{"formula": "Co(0001) (clean surface)", "case": "(ethylcyclopentadienyl)(pyrrolyl)ruthenium adsorbed, 0.84 nm² surface unit cell", "xc": "optB88-vdW//r2SCAN+rVV10", "remark": "not checked against measurements; crowded by its periodic images; the adsorbed molecule has a nearly broken bond", "molecular adsorption energy (negative if bound) [eV]": -2.78}